Calculated properties

RPBE run on rhombohedral Zr2ZnAl3 [#166], (10-11) slab (remark: on the Zr side of (10−11), next to Zr) finished: barrier to splitting adsorbed CO2 in RPBE = 0.28 eV
RPBE run on orthorhombic Ti4MoCo [#65], (010) slab (remark: on (010), C next to Mo and Ti, O to Ti) finished: barrier to splitting adsorbed CO2 in RPBE = 0.46 eV, energy of CO2's fragments side by side in RPBE = -4.04 eV
RPBE run on tetragonal CaZn11 [#141], (210) slab (remark: on (210), C next to Zn, O to Ca and Zn) finished: barrier to splitting adsorbed CO2 in RPBE = 0.81 eV, barrier to splitting gaseous CO2 in RPBE = 0.654 eV, energy of CO2's fragments side by side in RPBE = 0.22 eV, transition-state energy for splitting CO2 in RPBE = 0.65 eV
RPBE run on LaZnAl [C2/m], (001) surface (remark: on (001), C next to La and Zn, O to Al and La) finished: barrier to splitting adsorbed CO2 in RPBE = 0.89 eV, energy of CO2's fragments side by side in RPBE = -1.27 eV, transition-state energy for splitting CO2 in RPBE = -0.64 eV
RPBE run on tetragonal ThGa2 [#141], (112) slab (remark: on (112), C next to Ga, O to Th) finished: barrier to splitting adsorbed CO2 in RPBE = 0.94 eV, energy of CO2's fragments side by side in RPBE = -0.94 eV, transition-state energy for splitting CO2 in RPBE = -0.32 eV
RPBE run on trigonal Li7Cd2 [#164], (20-23) slab (remark: on (20−23), next to Li) finished: barrier to splitting adsorbed CO2 in RPBE = 0.58 eV, energy of CO2's fragments side by side in RPBE = -2.11 eV, transition-state energy for splitting CO2 in RPBE = -1.48 eV